Computed values

We ran r2SCAN meta-GGA on TaH in Cccm and found that its C11 is 272 GPa, its C12 is 157 GPa, its C13 is 152 GPa, its C22 is 326 GPa, its C23 is 208 GPa and its C33 is 333 GPa.

When Au3In4 in C2/m is calculated with r2SCAN meta-GGA, the C11 is 92.1 GPa, the C12 is 71.7 GPa, the C13 is 62.5 GPa, the C22 is 91.3 GPa, the C23 is 62.3 GPa and the C33 is 152 GPa.

When intermetallic Sc6AgZn5 in Cmmm is calculated with r2SCAN meta-GGA, the C44 is 69.1 GPa, the C55 is 69.6 GPa and the C66 is 25.7 GPa.

We ran r2SCAN meta-GGA on Na4Cd2Si3O10 in C2/c and found that its C11 is 121 GPa, its C12 is 60.6 GPa, its C13 is 36.5 GPa, its C22 is 144 GPa, its C23 is 62.6 GPa and its C33 is 123 GPa.

We ran r2SCAN meta-GGA on intermetallic Ag8In2Ga in C2/m and found that its C46 is -2.4 GPa.

We ran r2SCAN+rVV10 on intermetallic NiAuBi3 in P2_1/m and found that its C44 is 13.2 GPa, its C55 is 17.8 GPa, its C66 is 23.8 GPa, its C15 is -1.0 GPa, its C25 is 1.0 GPa and its C35 is -0.7 GPa.

We ran r2SCAN meta-GGA on barium copper phosphide (BaCu8P4) in I4/m and found that its C11 is 174 GPa, its C12 is 87.3 GPa, its C13 is 60.3 GPa, its C33 is 161 GPa, its C44 is 39.0 GPa and its C66 is 32.7 GPa.

When intermetallic BaMg11Zn in C2/m is calculated with r2SCAN meta-GGA, the C44 is 37.7 GPa, the C55 is 20.5 GPa, the C66 is 19.8 GPa, the C15 is -0.1 GPa, the C25 is -4.8 GPa and the C35 is 1.7 GPa.

We ran r2SCAN+rVV10 on C8H9F8N4NiSb in P4/nmm and found that its C11 is 65.4 GPa, its C12 is 54.9 GPa, its C13 is 19.5 GPa, its C33 is 73.7 GPa, its C44 is 2.3 GPa and its C66 is 38.8 GPa.

We ran r2SCAN+rVV10 on silver tin telluride (Ag2SnTe3) in Cmc2_1 and found that its C11 is 60.3 GPa, its C12 is 35.8 GPa, its C13 is 31.4 GPa, its C22 is 59.4 GPa, its C23 is 31.1 GPa and its C33 is 72.7 GPa.

We ran r2SCAN meta-GGA on intermetallic La2RhCuAu in P2_1/m and found that its C11 is 69.1 GPa, its C12 is 63.5 GPa, its C13 is 60.8 GPa, its C22 is 106 GPa, its C23 is 56.4 GPa and its C33 is 81.4 GPa.

When AuIn5S8 in F-43m is calculated with r2SCAN meta-GGA, the C11 is 92.6 GPa, the C12 is 68.6 GPa and the C44 is 33.7 GPa.

When manganese scandium indium bromide (MnScInBr6) in P312 is calculated with r2SCAN+U+rVV10, the C11 is 41.9 GPa, the C12 is 20.9 GPa, the C13 is 15.0 GPa, the C33 is 17.9 GPa, the C44 is 8.6 GPa and the C15 is -5.5 GPa.

When intermetallic SrCaMg4 in F-43m is calculated with r2SCAN meta-GGA, the C11 is 46.2 GPa, the C12 is 20.5 GPa and the C44 is 25.0 GPa.

When Sn2P2S6 in R-3 is calculated with r2SCAN+rVV10 (remark: elastically unstable), the C15 is 2.0 GPa.

We ran r2SCAN meta-GGA on Y6As3P2Se in C2/m and found that its C44 is 83.8 GPa, its C55 is 52.9 GPa, its C66 is 49.6 GPa, its C15 is 16.0 GPa, its C25 is -8.6 GPa and its C35 is -6.9 GPa.

We ran r2SCAN meta-GGA on intermetallic Sc8RuIr2 in C2/m and found that its C44 is 10.9 GPa, its C55 is 30.6 GPa, its C66 is 17.7 GPa, its C15 is -3.4 GPa, its C25 is 3.2 GPa and its C35 is -8.1 GPa.

We ran r2SCAN meta-GGA on hafnium platinum aluminum antimonide (Hf2Pt2AlSb) in I-42d and found that its C11 is 231 GPa, its C12 is 114 GPa, its C13 is 111 GPa, its C33 is 228 GPa, its C44 is 80.9 GPa and its C66 is 80.1 GPa.

When Pd8SbAs2 in C2/m is calculated with r2SCAN meta-GGA, the C46 is 4.5 GPa.

When Ba2Tb2Co4O11 in P2 is calculated with r2SCAN+U, the C44 is 103 GPa, the C55 is 58.7 GPa, the C66 is 76.5 GPa, the C15 is 0.5 GPa, the C25 is -5.5 GPa and the C35 is 7.8 GPa.

When InSbS4 in P2/m is calculated with r2SCAN+rVV10, the C11 is 125 GPa, the C12 is 35.1 GPa, the C13 is 11.0 GPa, the C22 is 128 GPa, the C23 is 12.0 GPa and the C33 is 28.2 GPa.

We ran r2SCAN meta-GGA on magnesium aluminum sulfide (MgAl2S4) in I-4 and found that its C16 is -2.7 GPa.

We ran r2SCAN meta-GGA on barium zirconium niobium oxide (BaZrNb2O8) in P-3m1 and found that its C11 is 115 GPa, its C12 is 69.8 GPa, its C13 is 34.4 GPa, its C33 is 93.4 GPa, its C44 is 19.1 GPa and its C14 is 4.4 GPa.

When niobium nickel selenide (NbNiSe3) in P2_1/m is calculated with r2SCAN+rVV10, the C11 is 120 GPa, the C12 is 39.1 GPa, the C13 is -0.4 GPa, the C22 is 127 GPa, the C23 is 13.8 GPa and the C33 is 43.3 GPa.